At the DFT (r2SCAN) level, V<sub>2</sub>Re<sub>7</sub> (P-3m1, No. 164) (-0.8% equibiaxial strain in (0001)) shows a density of states within about 0.2 eV of the Fermi level of 0.745 states/eV per atom, an energy relative to the unstrained cell of 3.554 meV/atom and a mean in-plane stress, positive in tension of -5.122 GPa. According to DFT-PBEsol, Ir<sub>2</sub>Pt<sub>7</sub> (P-31m, No. 162) (remark: without LO-TO splitting) has a highest zone-center phonon frequency of 177 cm⁻¹.